orthorhombic Cu2 Ga9 In3 [Immm] / r2SCAN / spectral reflectance R(λ) at 450 nm: 84 % / spectral reflectance R(λ) at 550 nm: 84 % / spectral reflectance R(λ) at 633 nm: 83 % / spectral reflectance R(λ) at 650 nm: 83 %
orthorhombic Au1 Ni2 Y2 [Cmmm] / r2SCAN / spectral reflectance R(λ) at 450 nm: 51 % / spectral reflectance R(λ) at 550 nm: 55 % / spectral reflectance R(λ) at 633 nm: 57 % / spectral reflectance R(λ) at 650 nm: 58 %
Ti6BBi2 [P-62m] / r2SCAN / spectral reflectance R(λ) at 450 nm: 49 % / spectral reflectance R(λ) at 550 nm: 43 % / spectral reflectance R(λ) at 633 nm: 53 % / spectral reflectance R(λ) at 650 nm: 55 %
rhombohedral In1 La2 Rh3 [R-3m] / r2SCAN / spectral reflectance R(λ) at 450 nm: 53 % / spectral reflectance R(λ) at 550 nm: 51 % / spectral reflectance R(λ) at 633 nm: 57 % / spectral reflectance R(λ) at 650 nm: 57 %
hexagonal Hf3 Pd2 Zn3 [P-62m] / r2SCAN / spectral reflectance R(λ) at 450 nm: 53 % / spectral reflectance R(λ) at 550 nm: 54 % / spectral reflectance R(λ) at 633 nm: 62 % / spectral reflectance R(λ) at 650 nm: 62 %
trigonal Ba1 In2 La1 Sn2 [P-3m1] / r2SCAN / spectral reflectance R(λ) at 450 nm: 48 % / spectral reflectance R(λ) at 550 nm: 47 % / spectral reflectance R(λ) at 633 nm: 46 % / spectral reflectance R(λ) at 650 nm: 46 %
tetragonal Mg3 Ni1 Sc4 [P4/mmm] / r2SCAN / spectral reflectance R(λ) at 450 nm: 49 % / spectral reflectance R(λ) at 550 nm: 51 % / spectral reflectance R(λ) at 633 nm: 55 % / spectral reflectance R(λ) at 650 nm: 56 %
Y2Cu5Ga5 [Pmmm] / r2SCAN / spectral reflectance R(λ) at 450 nm: 52 % / spectral reflectance R(λ) at 550 nm: 53 % / spectral reflectance R(λ) at 633 nm: 59 % / spectral reflectance R(λ) at 650 nm: 59 %
tetragonal N1 Pt1 Sb1 Sr2 [P4/mmm] / r²SCAN+rVV10 / spectral reflectance R(λ) at 450 nm: 47 % / spectral reflectance R(λ) at 550 nm: 49 % / spectral reflectance R(λ) at 633 nm: 46 % / spectral reflectance R(λ) at 650 nm: 46 %
rhombohedral Cl2 La2 Se1 [R-3m] / r²SCAN+rVV10 / spectral reflectance R(λ) at 450 nm: 26 % / spectral reflectance R(λ) at 550 nm: 31 % / spectral reflectance R(λ) at 633 nm: 31 % / spectral reflectance R(λ) at 650 nm: 29 %
Fe3Co3Ni2 [Immm] / r2SCAN / spectral reflectance R(λ) at 450 nm: 55 % / spectral reflectance R(λ) at 550 nm: 54 % / spectral reflectance R(λ) at 633 nm: 56 % / spectral reflectance R(λ) at 650 nm: 57 %
tetragonal Mg2 Pt8 Sb1 [P4/mmm] / r2SCAN / spectral reflectance R(λ) at 450 nm: 66 % / spectral reflectance R(λ) at 550 nm: 68 % / spectral reflectance R(λ) at 633 nm: 70 % / spectral reflectance R(λ) at 650 nm: 70 %